Calculations on interstitial P in gallium monophosphide (q = +1) with r2SCAN meta-GGA (remark: such values missed their lab check, which had only other elements) yield a defect-induced change in the 2p binding energy of one phosphorus atom 0.0 Å from the center of the defect (initial-state model, relative to the perfect crystal) of 0.59 eV, an initial-state P 2p core-level shift (CLS) in binding energy vs. pristine bulk, mean over 2 atoms 2.2 Å from the defect centre of 0.79 eV, a defect-induced change in the 2p binding energy of one gallium atom 2.2 Å from the center of the defect (initial-state model, relative to the perfect crystal) of 0.38 eV, an initial-state Ga 2p core-level shift (CLS) in binding energy vs. pristine bulk, mean over 2 atoms 2.9 Å from the defect centre of 0.20 eV, a defect-induced change in the 2p binding energy of one gallium atom 3.2 Å from the center of the defect (initial-state model, relative to the perfect crystal) of 0.45 eV and a defect-induced change in the 2p binding energy of one phosphorus atom 3.2 Å from the center of the defect (initial-state model, relative to the perfect crystal) of 0.25 eV.
Calculations on the reaction Si2H6(g) → Si2H5* + H* (dissociative adsorption) at two neighbouring rebonded atoms at a step's foot (bare Si and bare Si) on clean Si(001)-2×1 with rebonded SB steps (4.73 nm² cell) with HSE06-D3(BJ)//r²SCAN+rVV10 (remark: not checked against measurements; other bonds change too; the steps were kept buckled, though a level form with spins is lower in some methods) yield a binding energy before reaction (negative if bound) of -0.94 eV.
With rev-vdW-DF2, we obtain for the reaction Ni(CH2CHCH2)(Cp)* → Ni(CH2CHCH2)* + (Cp)* on Al/Ni-terminated NiAl(110) precovered with 2.1 CH2CHCH2 per nm² (supercell area of 0.94 nm²) (remark: this method missed its lab check on clean surfaces' barriers; a lower path may have been missed; DFT didn't follow the whole path) an activation energy (Ea) relative to the adsorbed reactant state of 1.11 eV and an apparent activation energy relative to the gas-phase reactant of 0.40 eV.
Calculations on a surface O atom (bonded to H and Ga, and to Mo of the adsorbate; 0.4 Å below the adsorbate-free surface's top heavy atom; one of 2 alike) beside the adsorbed product of the step O-H* + MoO2Cl2 → O-MoO2Cl* + HCl on hydroxyl-terminated beta-Ga₂O₃ (010) surface carrying 5.8 OH/nm² at terminal sites and 5.8 OH/nm² at bridging sites (0.73 nm⁻² coverage) with PBEsol ΔSCF on r²SCAN+rVV10 geometries (remark: its lab check passed, but had no case like this; the product may have lower forms) yield an O 1s core-level binding energy (CLBE, from the surface's pre-adsorption vacuum level, aligned to one measured peak) of 537.02 eV and an O 1s core-level shift with respect to the substrate line of 1.25 eV.
With transition-state theory on r²SCAN+rVV10, we obtain for ZrCl4 adsorbed on a full inhibitor layer of butanethiol (bound by BuSH → C4H9* + S* + ½ H2; 2.7 per nm²), less one molecule per cell, on clean (110) facet of W (supercell area 1.48 nm², p_gas = 10 Pa) (remark: not checked against measurements; with estimated vibrations) a log10(equilibrium coverage) of the molecularly adsorbed species at 250 °C, as a fraction of sites and with reactions neglected of 0.0.
With rev-vdW-DF2, we obtain for the elementary step MoO₂(C₂H₄)F* + * → MoO₂F* + C₂H₄* on Mo(110) (remark: this method missed its lab check) an activation energy (Ea) relative to the adsorbed reactant state of 0.53 eV.
With RPBE//rev-vdW-DF2, we obtain for the reaction SiH2F* → SiH2* + F* on Ir(211) (remark: a pose with a barely broken bond is lower) an activation energy (Ea) relative to the adsorbed reactant state of 0.90 eV.
Calculations on the tetragonal P42/nmc phase of HfO₂ with Al (3.12% of cation sites) and Gd (3.12% of cation sites), charge-balanced by vacancies on 1.56% of the O sublattice (0 GPa, Hf₃₀AlGdO₆₃ quasirandom supercell, single configuration) with r²SCAN+rVV10 (remark: the tetragonal cell is distorted, and is tetragonal only on average) yield a CN_eff(O) of 3.2 and an average bond length lav of O of 2.119 angstrom.
With r²SCAN-D4/SMD//B3LYP-D4, we obtain for the aqueous cleavage of the Si-N bond of SiF3-NHSiH3 (a cluster model of silicon nitride) by F⁻ (3 further explicit waters, etchant at 1 mol/L, associative path) (remark: this method missed its lab check) a complexation free energy at 25 °C (reactant complex minus separated reactants) of 16.4 kJ mol⁻¹, a Gibbs free energy of the first intermediate (adduct) relative to the separated reactants at 25 °C of -33.4 kJ mol⁻¹, a relative free energy of TS2 at 25 °C (Si-O bond formation, separated reactants taken as zero) of 0.0 kJ mol⁻¹, a ΔG(IM2) relative to isolated reactants (adduct, T = 25 °C) of -4.5 kJ mol⁻¹, a ΔG(TS3, 2 H transfers) vs. separated reactants at 25 °C of 0.6 kJ mol⁻¹ and a ΔG(separated reactants → adduct IM3) at 25 °C of -54.3 kJ mol⁻¹.
Calculations on a Si dangling bond (backed by three Si, a model of the Pb1 centre) near the interface of SiO₂/Si(001) (0.6 Å into the Si from interface 2, total charge 0, reaction: Si-H + NH3 → Si-NH2 + H2) with HSE06 hybrid DFT (remark: one path at one site in one model; an end point may not be fully relaxed; more than one step, with one saddle converged; not checked against measurements) yield a saddle-point energy measured from the neutral passivated site and a gas-phase NH₃ molecule at infinite separation of 1.97 eV.
Calculations on Li occupying an interstitial site at the (112̄0)-plane prismatic SF in gallium mononitride (space group P6₃mc) (1/2[11̄01] translation, in the +1 charge state) with PBEsol on r²SCAN geometries (remark: not checked against measurements) yield a segregation energy for the most stable site in the planar fault, with negative values meaning binding of -0.882 eV.
Calculations on an O atom (bonded to 2 In and 1 Zn; 3.69 Å from the defect) at an O vacancy (charge 0; the missing O was bonded to 2 In and 1 Ga; nearest metals In at 1.0 Å, In at 2.2 Å, Ga at 2.9 Å, Ga at 3.4 Å and Zn at 3.7 Å) in amorphous InGaZnO4 (cooled at 270 K/ps) with r2SCAN meta-GGA (remark: not checked against measurements; a learned potential made the glass; the structure isn't a minimum in HSE06; with the core hole its sign may differ) yield an initial-state O 1s binding energy relative to the average for oxygen in the defect-free film of -0.44 eV and an O 1s BE shift (initial state only, same atom, defective minus pristine) of -0.06 eV.
Calculations on the Ir(CH₂CHCH₂)₂(a) + H(a) → Ir(CH₂CHCH₂)(a) + CH₃CHCH₂(a) step at the silicon-terminated (011) plane of IrSi (indexed with b < a < c) with RPBE//rev-vdW-DF2 (remark: this method puts whole depositions too far uphill) yield a ΔE of reaction with adsorbates at infinite separation of -0.69 eV.
With RPBE//rev-vdW-DF2, we obtain for H loss from cyclo[C(CH₂)CCHCHCH]* to the surface, giving cyclo[C(CH)CCHCHCH]* + H*, on Al/Sc-terminated Al₃Sc(111) (remark: not checked against measurements) a ΔE of reaction with adsorbates at infinite separation of 0.12 eV.
With r2SCAN meta-GGA, we obtain for nitrogen substituting for oxygen in amorphous indium zinc oxide with In:Zn = 1:1 (O site originally coordinated by three Zn at 1.97, 1.98 and 2.02 Å and one In at 2.21 Å) (remark: a learned potential made the glass; not checked against measurements, and a related check on crystals missed; a single hole may be bound too weakly; one site in one model) a defect correlation energy U_eff of 0.33 eV.
Calculations on a C atom (in C5H7O2; bonded to 2 C and O) of reacted acetylacetone (enol) (split into C5H7O2 (on Al and N) and H (on N)) on clean AlN(101̄0) slab (1.08 nm⁻² coverage) with r²SCAN ΔSCF on r²SCAN+rVV10 geometries (remark: its lab check passed, but had no case like this; other products may be lower) yield a C 1s core-level binding energy (CLBE, from the surface's pre-adsorption vacuum level, aligned to one measured peak) of 290.30 eV.
With HSE06 ΔSCF on r²SCAN+rVV10 geometries, we obtain for an O atom (in C2F3O2; bonded to C) of reacted CF3COOH (split into C2F3O2 (on Si) and H (on O)) on dried amorphous SiO₂ substrate with exposed, strained silicon sites and 1.4 × 10¹⁴ free OH groups per cm² (0.69 nm⁻² coverage) (remark: its lab check passed, but had no case like this; one small patch, and a learned potential made the glass; the surface is metastable, as it has a lower form; other products may be lower) an O 1s core-level binding energy (CLBE, from the surface's pre-adsorption vacuum level, aligned to one measured peak) of 538.88 eV and an O 1s core-level shift with respect to the substrate line of 0.72 eV.
Calculations on the gas-phase reaction SiH3CH2CHCH2 → CH3CHCH2 + SiH2 with PBE0-D3(BJ) yield an imaginary frequency of the transition state (magnitude) of 1113 cm^-1, a length of the breaking Si-H bond in the transition state of 1.51 angstrom, a length of the breaking Si-C bond in the transition state of 2.325 angstrom and a C-H bond length in the transition state (forming bond) of 1.572 angstrom.
With HSE06 ΔSCF on r²SCAN+rVV10 geometries, we obtain for an N atom (in Cl2H3HfN2; bonded to H, N and Hf) of the adsorbed product of the step N-HfCl3* + N2H4 → N-HfCl2(NHNH2)* + HCl (earlier: HfCl4 binds at N-H and loses Cl as HCl) on β-Si₃N₄(0001) surface with 6.0 NH₂ and 6.0 NH groups per nm² (0.67 nm⁻² coverage) (remark: not checked against measurements; the product may have lower forms) a ΔEB(N 1s) relative to N coordinated by 2 H and one N in N₂H₄ gas of -3.76 eV.
Calculations on a 5-layer stack of WS2 in AbA CaC BcB CbC BcB stacking (sites lettered from the bottom, anions in capitals) with optB86b-vdW (remark: not checked against measurements) yield an electrostatic potential offset of layer 2 relative to layer 1 (averaged over each layer's atoms, layers labelled from the bottom) of 64.4 mV, an electrostatic potential offset of layer 3 relative to layer 2 (averaged over each layer's atoms, layers labelled from the bottom) of 57.1 mV, an electrostatic potential offset of layer 4 relative to layer 3 (averaged over each layer's atoms, layers labelled from the bottom) of -0.3 mV and an electrostatic potential offset of layer 5 relative to layer 4 (averaged over each layer's atoms, layers labelled from the bottom) of -7.1 mV.
With transition-state theory on optB88-vdW//r²SCAN+rVV10, we obtain for the reaction O-H* + Hf(NMe2)4 → O-Hf(NMe2)3* + HNMe2 (Hf(NMe2)4 = tetrakis(dimethylamido)hafnium) at a full inhibitor layer of trimethoxy(phenyl)silane (bound by SiPh(OMe)3 + H* → SiC8H11O2* + CH4O; 2.5 per nm²), less one molecule per cell, on OH-terminated amorphous HfO₂ (6.7 OH nm⁻²) (supercell area 1.19 nm², p_gas = 10 Pa) (remark: not checked against measurements; a higher saddle may lie on the way; a surface atom is drawn up, over an unknown barrier; an unconfirmed saddle; one patch of a glass that a learned potential made; the reference layer relaxed to a lower form; with estimated vibrations) an Ea(from adsorbed state, 250 °C) in the Arrhenius rate law of 0.86 eV, a decadic logarithm of the rate coefficient in s⁻¹ for reaction out of the adsorbed state at 250 °C of 2.0, a decadic logarithm of the reverse reaction rate constant, k in s⁻¹, at 250 °C of 8.4 and a log10 of the reactive sticking coefficient at 250 °C of -6.1.
Calculations on the gas-phase reaction IrO₂(OH)₂⁻ → IrO₂(OH)⁻ + OH with ωB97M-V//ωB97X-D3(BJ) (remark: not checked against measurements; unsure, as CCSD(T) disagrees) yield a ΔE_diss(0 K) of 2.24 eV.
Calculations on one lithium atom on an unsupported 1H-phase WSe₂ monolayer with one selenium vacancy on the upper side with HSE06+rVV10 on r²SCAN+rVV10 geometries (remark: the same calculation in r2SCAN+rVV10 missed its lab check) yield a binding strength at the deepest site, measured from the isolated atom (positive if bound) of 2.44 eV and an energy at the most stable site relative to an adatom on the pristine sheet of -1.25 eV.
With r2SCAN meta-GGA, we obtain for H migration by the interstitial mechanism in RuO2 (space group P42/mnm) (at the highest saddle for diffusion along [001], H next to 2 O) (remark: run without spin, though r2SCAN would give the crystal moments) a shortest H-O interatomic distance of 1.20 angstrom, a distance between the H atom and the closest O site of the perfect lattice of 1.40 angstrom and a jump length of H of 1.68 angstrom.